Calculated properties

dissociation of adsorbed Co(CH₂CHCH₂) into Co* and CH₂CHCH₂* on Co/Si-terminated CoSi₂(110) by r²SCAN+rVV10//rev-vdW-DF2 (remark: the same calculation in rev-vdW-DF2 missed its lab check) => Ea from the adsorbed reactant 0.49 eV
reaction Hf(MeCp)* → Hf(cyclo[C(CH2)CHCHCHCH])* + H* on Si-terminated HfSi(210) (axes b < c < a) by RPBE//rev-vdW-DF2 (remark: the barrier may be too low, as DFT didn't follow the whole path) => Ea from the adsorbed reactant 0.97 eV
the reaction Ir(C2H4)2(acac)* → Ir(C2H4)2* + acac* on Ir(111) precovered with 2.5 acac per nm², 1.61 nm² cell, acac: acetylacetonate by optB88-vdW//rev-vdW-DF2 (remark: the same calculation in rev-vdW-DF2 missed its lab check on clean surfaces' barriers; the barrier may be far too high, as the path may not begin at the reactant's lowest pose) => Ea from the adsorbed reactant 1.50 eV, saddle-point energy with respect to the gaseous reactant 0.33 eV
the reaction SiClOCH(CH3)2* → CH3CH(CH3)O* + SiCl* on Si/Ti-terminated C54-TiSi2(131) (axes a < b < c) by rev-vdW-DF2 (remark: this method missed its lab check) => Ea from the adsorbed reactant 0.42 eV
reaction Cu(CF2C(O)CHC(CF3)O)(cod)* → Cu(cod)* + CF2C(O)CHC(CF3)O* on Al/Cu-terminated η2-CuAl(001) (axes b < c < a), cod: 1,5-cyclooctadiene by r²SCAN+rVV10//rev-vdW-DF2 (remark: the same calculation in rev-vdW-DF2 missed its lab check) => Ea from the adsorbed reactant 0.35 eV
bond scission HCOOH(a) → HCOO(a) + H(a) on Mo(321) with an ethylbenzene adlayer of 1.2 molecules/nm², 1.67 nm² cell, PhEt: ethylbenzene by rev-vdW-DF2 (remark: this method missed its lab check on clean surfaces' barriers) => Ea from the adsorbed reactant 0.46 eV, reverse barrier height, Eb,rev, from products at infinite separation on the surface 1.82 eV
the reaction SiHCl3* → SiCl3* + H* on Si-terminated Mo3Si(110) precovered with 3.0 CO per nm², 1.35 nm² cell by RPBE//rev-vdW-DF2 (remark: the reactant is unbound in this method, so this means little) => Ea from the adsorbed reactant 0.28 eV
the reaction Al(N(CH3)2)3* → Al(N(CH3)2)2* + N(CH3)2* on Al-terminated θ-CuAl2(001) precovered with 1.1 iPr-amd per nm², 1.83 nm² cell, iPr-amd: N,N'-diisopropylacetamidinate by optB88-vdW//rev-vdW-DF2 (remark: the same calculation in rev-vdW-DF2 missed its lab check on clean surfaces' barriers; the surface itself rearranges) => Ea from the adsorbed reactant 1.06 eV
Hf(NH)Cl₂(ad) → Hf(HCl)NCl(ad) on HfN(100) (Hf/N-terminated) by rev-vdW-DF2 (remark: this method missed its lab check) => Ea from the adsorbed reactant 3.08 eV
RhCl(CO)₂(ads) → Rh(CO)₂(ads) + Cl(ads) on Rh(211) at an O precoverage of 7.5 nm⁻², in-plane cell area 1.07 nm² by r²SCAN+rVV10//rev-vdW-DF2 (remark: the same calculation in rev-vdW-DF2 missed its lab check on clean surfaces' barriers; the layer rearranges into a higher form than its reference, and a lower one may exist; the barrier may be too high, as the path starts above the reactants' lowest state; the slab's lower magnetic state isn't used) => Ea from the adsorbed reactant 0.27 eV
the reaction Ru(Me-amd)2(CO)2* → Ru(Me-amd)2(CO)* + CO* on Al-terminated RuAl(100) precovered with 1.9 Me-amd per nm², 1.61 nm² cell, Me-amd: N,N'-dimethylacetamidinate by r²SCAN+rVV10//rev-vdW-DF2 (remark: the same calculation in rev-vdW-DF2 missed its lab check on clean surfaces' barriers; DFT didn't follow the whole path) => Ea from the adsorbed reactant 0.68 eV, ΔEa,app (covered − clean), with gas-phase reference states 0.06 eV
the reaction Mo((CH3)3CN)(N(CH3)2)2* → Mo(N(CH3)2)2* + (CH3)3CN* on Mo/Si-terminated tetragonal MoSi2(110) by optB88-vdW//rev-vdW-DF2 (remark: the same calculation in rev-vdW-DF2 missed its lab check) => Ea from the adsorbed reactant 1.10 eV
reaction Ru(CH2CHCHCH2)(PhEt)* → Ru(cyclo[C(CH2CH2)CHCHCHCHCH])(CH2CHCHCH2)* + H* on Ru(10-15) precovered with 11.8 H per nm², 1.69 nm² cell, PhEt: ethylbenzene by optB88-vdW//rev-vdW-DF2 (remark: the same calculation in rev-vdW-DF2 missed its lab check on clean surfaces' barriers; an adsorbate's ring lies on the surface, and has nearly left its metal) => Ea from the adsorbed reactant 1.24 eV
Si₃H₈* → SiH₃SiH₂SiH₂* + H*, Ni/Si-terminated NiSi(111), 1.3 iPr-amd nm⁻² precoverage, 1.54 nm² cell, iPr-amd: N,N'-diisopropylacetamidinate by RPBE//rev-vdW-DF2 (remark: an adsorbed state may be short-lived; only a state on top of the layer, and a chemisorbed one may have been missed; it may split as it lands; getting through the layer probably has a higher barrier; the reactant is unbound in this method, so this means little) => Ea from the adsorbed reactant 0.70 eV
elementary step CH₃OH* + * → CH₃* + OH* on Al-terminated Ni₂Al₃(101̄1) by rev-vdW-DF2 (remark: this method missed its lab check) => Ea from the adsorbed reactant 0.98 eV, saddle-point energy with respect to the gaseous reactant 0.04 eV
SiH₃OCH₃* scission to SiH₂OCH₃* + H* on Si-terminated ZrSi₂ (021) (axis convention c < a < b) by optB88-vdW//rev-vdW-DF2 (remark: the same calculation in rev-vdW-DF2 missed its lab check) => Ea from the adsorbed reactant 0.23 eV, saddle-point energy with respect to the gaseous reactant -0.57 eV